Computed values

ordered Mg<sub>0.75</sub>Hg<sub>0.25</sub>O (P3m1, No. 156)
functional: GGA-PBEsol
Young's modulus (Hill average): 78.06 GPa
Poisson's ratio (Hill average): 0.383
longitudinal speed of sound in a polycrystal: 5.279 km/s
transverse speed of sound in a polycrystal: 2.298 km/s
elastic Debye temperature: 327.7 K